Calculated properties

quartz (silica) (space group P3_221), Zr–Zr complex (ZrSi–ZrSi), N↑ − N↓ equivalent to 1 μB at q = +1 and 0 μB at q = 0 | r2SCAN (remark: it has rearranged away from the named sites; the pair isn't bound at some charges; from an extrapolated curve; such values missed their lab check) | Franck–Condon energy EFC in final charge state +1, from the ground-state geometry of initial charge state 0: 1.50 eV | Huang-Rhys parameter for charge state +1, from the relaxed geometry of charge state 0: 65
amorphous oxide of In and Ga in the atomic ratio 1:2, O atom (bonded to 3 Ga; 2.58 Å from the defect) at an O vacancy (charge +2; the missing O was bonded to 1 In and 2 Ga; nearest metals Ga at 2.0 Å, Ga at 2.3 Å, In at 2.5 Å, Ga at 2.9 Å and Ga at 3.1 Å) | r2SCAN (remark: not checked against measurements; a learned potential made the glass; without the cell's charged background, about 0.2 eV higher per unit of positive charge; with the core hole its sign may differ) | initial-state O 1s core-level shift (CLS) from the mean O binding energy in the defect-free film: 0.58 eV | initial-state O 1s core-level shift (CLS) from the same atom's binding energy in the pristine structure: 0.35 eV
surface reaction SiH3CH3* → SiH2CH3* + H* over PtSi(011), Si-terminated, axes b < a < c, with a preadsorbed Cl density of 6.3 per nm², periodic surface cell of 1.58 square nanometres | r2SCAN+rVV10//rev-vdW-DF2 (remark: not checked against measurements; the surface itself rearranges) | reaction energy with each species adsorbed separately: -0.19 eV
bixbyite indium(III) oxide (space group Ia-3), Ga–N complex (GaIn–NO), charge 0, spin 1/2, on the In site with 6 O at a mean 2.19 Å, about C1 symmetry, nucleus: In with 6 O at 2.13 to 2.23 Å, 4.19 Å from the atom with the most spin | PBEsol on HSE06 geometries (remark: the sign means little, as η is near 1) | CQ(¹¹⁵In): 102 MHz
hexagonal lanthana, La-site Si (SiLa), N↑ − N↓ equivalent to 0 μB at q = +1 and 1 μB at q = 0 | r2SCAN + one-dimensional multiphonon theory with HSE06 coupling (remark: one charge is never the lowest (negative U); depends on the cell's size; from an extrapolated curve; such values missed their lab check badly, and real capture can be far faster) | σn(T = 300 K) for direct multiphonon capture of an electron at a defect of charge +1: 2.4e-15 cm²
Al substituting for Ti at the Σ3 (112)[1-10] symmetric tilt grain boundary in rock-salt TiN, substituted for Ti where the boundary is most open, one solute atom per 0.88 nm² of grain boundary | r2SCAN (remark: not checked against measurements) | segregation energy relative to a substitutional site in bulk TiN (negative = favorable segregation): 0.99 eV
the aqueous equilibrium [Zn(C2H8N2)2(H2O)2]²⁺ + C2H8N2 ⇌ [Zn(C2H8N2)3]²⁺ + 2 H2O, ligand, in any protonation state: ethylenediamine | PBE0-D3(BJ)/SMD//B3LYP-D4 with no outer waters (remark: the same calculation in ωB97M-V/SMD missed its lab check; the method's mean absolute error on like measurements is 10.0 log units) | binding constant expressed as log10 K at 25 °C: 8.6
hexagonal NbSi2 (niobium disilicide) (space group P6_222), Co diffusing by the vacancy mechanism, Nb-site substitutional–vacancy pair, vacancy also on the Nb site | RPBE on r2SCAN geometries (remark: the same calculation in r2SCAN missed its lab check; an upper bound) | Ea for diffusion at constant cv: 4.21 eV